Simulation summary

* Co1 Fe2 Mn1 Ni2(001) surface (space group No. 10), 18.3 Å film: GGA-PBE calculated Eg 0.0 eV
* AlSc2N3 (space group I4/mmm), (001) surface, 6.5 Å film: r2SCAN+rVV10 electron affinity 1.9 eV
* ordered AlTe0.5Se0.5 (space group No. 187): DFT-LDA atomic volume 27 Å3/atom
* Al1 As2 Ga3 P2 (space group No. 8): PET-OMat-S+D3(BJ) (machine-learned potential) atomic volume 21 Å3/atom
* ZrMoN2 (space group P-6m2): GGA-PBEsol density of states within about 0.2 eV of the Fermi energy 0.427 states/eV per atom, average vF 4.593 10⁵ m/s
* Al2 N1 P1(11-20) surface (space group No. 160), 8.6 Å film: HSE06 hybrid DFT calculated Eg 1.4 eV
* Ag1 As1 Sr1(11-20) surface (space group No. 194), 4.4 Å film: revPBE+D3(BJ) electron affinity 2.9 eV
* Co1 Rh1 (space group No. 166): GGA-PBE atomic volume 13 Å3/atom
* BaZrTe6 (space group Amm2), sheet, 1 layer: DFT-LDA density of states within about 0.2 eV of the Fermi energy 0.402 states/eV per atom
* FePdSi4 (space group R-3m), neutral Pd vacancy, 24-atom cell, from the pure elements: DFT-LDA (remark: doubtful: it includes the strain energy of another functional's geometry) defect formation enthalpy ΔHf 3.0 eV
* GaAs (gallium arsenide), (110)-oriented surface, 16.3 Å film: GGA-PBEsol electron affinity 4.1 eV [measured: electron affinity = 4.07 eV (single crystal, (110) face, photoelectric threshold minus gap)]
* fluorite-type nickel disilicide(110) surface, 7.7 Å film: GGA-PBE mean NN distance 2.338 angstrom, extent of the slab's atomic coordinates along the surface normal 5.765 angstrom, minimum nearest-neighbour distance 2.298 angstrom
* MgO (magnesium oxide), (110)-oriented surface, 7.5 Å film: PBE+D3 ionisation energy 4.6 eV [measured: MgO (Fm-3m): ionisation energy = 6.7 eV (MIES)]
* Bi2 In1 Sb1 Te6 (space group No. 6): PET-OMat-S+D3(BJ) (machine-learned potential) formation energy per atom -0.2 eV per atom
* Hf1 O6 Sn1 Zn2 (space group No. 146), Al-on-Zn substitution (site 2 of 2), 1 in 8: r2SCAN meta-GGA a 5.269 angstrom, unit-cell edge length c 14.19 angstrom, average nearest-neighbor distance at the 3-coordinate dopant site 1.884 angstrom, change in cell volume per atom -0.197 %
* O2 Pb1 Sn1, two-dimensional structure: GGA-PBE (remark: doubtful: it includes the strain energy of another functional's geometry) formation energy per atom -1.2 eV per atom
* Heusler ScCu2In: GGA-PBEsol density of states within about 0.2 eV of the Fermi energy 0.359 states/eV per atom, average vF 6.011 10⁵ m/s
* Al1 As1 Ga1 P1 (space group No. 24): GFN1-xTB (tight binding) formation energy referenced to the P-4m2 phases of Al2PAs and Ga2PAs -40.70 meV atom⁻¹
* C2 Si1 Zr1 (space group No. 156), neutral vacant C site (next to 4 Zr), 32-atom cell: r2SCAN meta-GGA (remark: doubtful: the moment doesn't fit the electron count, so bands are partly filled on this k-mesh) calculated largest energy gap near the Fermi level 0.505 eV, calculated electronic gap between occupied and empty levels 0.000 eV
* WMoSi4 (space group Cmmm), (100) surface, 9.1 Å film: MACE-MPA-0 (machine-learned potential) E_surf 2.1 J m⁻²
* tetragonal lanthanum vanadate (space group No. 141): PW91 formation energy per atom -3.1 eV per atom
* RbAgHfTe3 (space group P21/m), (010) surface, 8.3 Å film: HSEsol electron affinity 3.3 eV
* Co1 Cr1 Fe1 Zn1 (space group No. 216): GGA-PBEsol (remark: doubtful) density of states within about 0.2 eV of the Fermi energy 1.181 states/eV per atom
* C3 Nb2 Ta1(10-10) surface (space group No. 164), 5.4 Å film: GGA-PBEsol workfunction 4.1 eV